Calculated properties

Formula & Space group & Case & Method & Remark & Result \\
\hline
MgZnSSe & Pm & +1.6% biaxial strain in the (001) plane & PET-MAD-S 1.6+D3(BJ) (machine-learned potential) & - & strain energy per atom 4.011 meV per atom; half-trace of the in-plane stress tensor (compression negative) 1.783 GPa \\
lithium chromium oxide & C2/m & +0.75% isotropic strain within the (001) plane & MACE-MPA-0 (machine-learned potential) & doubtful & strain energy per atom 1.108 meV per atom; half-trace of the in-plane stress tensor (compression negative) 2.525 GPa \\
SiO2 & P6322 & -2.4% uniaxial strain along [11-20] & non-SCC DFTB (tight binding) & doubtful: the cells may differ in a second way, such as a distortion that only some of them made, so their differences needn't come from the stated change & strain energy per atom 1.715 meV per atom; σ$_{uniaxial}$ (tensile > 0) -1.597 GPa \\
Co$_{3}$Fe$_{2}$Pt & P$\bar{3}$m1 & +2.4% [0001] uniaxial strain, lateral dimensions fixed & PET-OMat-S (machine-learned potential) & - & strain energy per atom 7.242 meV per atom; σ$_{uniaxial}$ (tensile > 0) 7.616 GPa \\
CrMo$_{8}$ & I4/mmm & +2% isotropic strain within the (001) plane & PBEsol & doubtful & strain energy per atom 20.71 meV per atom \\
Ti4Mo3 & C2/m & +3% biaxial strain in the (100) plane & EAM (force field) & - & strain energy per atom 25.98 meV per atom; half-trace of the in-plane stress tensor (compression negative) 7.943 GPa \\
rutile vanadium dioxide & P4$_{2}$/mnm & ε_[110] = -2.4%, uniaxial & SevenNet-l3i5 (machine-learned potential) & doubtful: it relaxed to a cell whose proportions differ from the given one's by over 8% & strain energy per atom 7.247 meV per atom; σ$_{uniaxial}$ (tensile > 0) -9.682 GPa \\
As$_{3}$Rh$_{4}$SbZr$_{4}$ & P$\bar{4}$3m & -2.25% [001] uniaxial strain, lateral dimensions fixed & PET-OMAD-S (machine-learned potential) & - & strain energy per atom 6.404 meV per atom; σ$_{uniaxial}$ (tensile > 0) -5.080 GPa \\
Au$_{3}$SiY$_{2}$ & Pmm2 & +0.5% isotropic strain within the (100) plane & MACE-MPA-0 (machine-learned potential) & - & strain energy per atom 0.669 meV per atom; half-trace of the in-plane stress tensor (compression negative) 1.004 GPa \\
Mg6CuGa & Amm2 & +0.75% shear strain between [100] and [010] & MACE-MPA-0 (machine-learned potential) & - & strain energy per atom 0.085 meV per atom; shear component of the stress tensor 0.179 GPa \\
TiV2NiSi2 & R-3m & -4.5% biaxial strain in the (0001) plane, other dimensions held & PET-OMat-S (machine-learned potential) & - & strain energy per atom 55.44 meV per atom; half-trace of the in-plane stress tensor (compression negative) -14.29 GPa \\
Zr3TiO8 & P-43m & -1.2% biaxial strain in the (001) plane & r2SCAN & - & strain energy per atom 4.661 meV per atom; half-trace of the in-plane stress tensor (compression negative) -5.485 GPa \\
Cl$_{5}$Cs$_{2}$In & P4/mmm & ε_[100] = +0.5%, uniaxial & PET-OMat-S (machine-learned potential) & - & strain energy per atom 0.045 meV per atom; σ$_{uniaxial}$ (tensile > 0) 0.075 GPa \\
Cs$_{2}$GeI$_{6}$Sn & R3m & ε_[11$\bar{2}$0] = -1%, uniaxial & PET-MAD-S 1.6 (machine-learned potential) & doubtful: the cells may differ in a second way, such as a distortion that only some of them made, so their differences needn't come from the stated change & strain energy per atom -3.100 meV per atom; σ$_{uniaxial}$ (tensile > 0) -0.110 GPa \\
Hg6ZnCd5Se4Te8 & Fmm2 & +2.4% shear strain between [100] and [010] & r2SCAN & - & strain energy per atom 0.549 meV per atom; shear component of the stress tensor 0.221 GPa \\
paraelectric barium aluminate & - & +2.4% [0001] uniaxial strain, lateral dimensions fixed & MS2 & - & strain energy per atom 5.334 meV per atom; σ$_{uniaxial}$ (tensile > 0) 5.078 GPa \\
Nb & Im-3m & -0.8% biaxial strain in the (110) plane & ADP (force field) & - & strain energy per atom 1.612 meV per atom; half-trace of the in-plane stress tensor (compression negative) -1.823 GPa \\
CdO$_{3}$Zn$_{2}$ & P3m1 & +2.25% isotropic strain within the (10$\bar{1}$0) plane & MACE-MPA-0 (machine-learned potential) & - & strain energy per atom 6.902 meV per atom; half-trace of the in-plane stress tensor (compression negative) 3.585 GPa \\
CsRbLa2O4 & P-6m2 & -3% uniaxial strain along [1-100], other dimensions held & SevenNet-l3i5 (machine-learned potential) & - & strain energy per atom 8.339 meV per atom; σ$_{uniaxial}$ (tensile > 0) -4.350 GPa \\
Hg$_{3}$S$_{2}$Se & P6$_{3}$mc & (0001)-plane biaxial strain: +3%, cell clamped out of plane & PBEsol & - & strain energy per atom 17.46 meV per atom; half-trace of the in-plane stress tensor (compression negative) 3.329 GPa \\
CdMg$_{2}$O$_{6}$Sn$_{3}$ & Cm & strained +6.75% in shear between [100] and [010] & MACE-MPA-0+D3(BJ) (machine-learned potential) & - & strain energy per atom 2.214 meV per atom; shear component of the stress tensor 0.599 GPa \\
OSe$_{3}$Te & P1 & +4.5% [010] uniaxial strain, lateral dimensions fixed & PBEsol & - & strain energy per atom 4.873 meV per atom; σ$_{uniaxial}$ (tensile > 0) 1.341 GPa \\
MnPt & P4/mmm & ε_[100] = +2.25%, uniaxial & HISS & - & strain energy per atom 3.963 meV per atom; σ$_{uniaxial}$ (tensile > 0) 3.433 GPa \\
B19 PdTi & Pmma & +1% [001] uniaxial strain, lateral dimensions fixed & MACE-MPA-0 (machine-learned potential) & - & strain energy per atom 1.088 meV per atom; σ$_{uniaxial}$ (tensile > 0) 2.209 GPa \\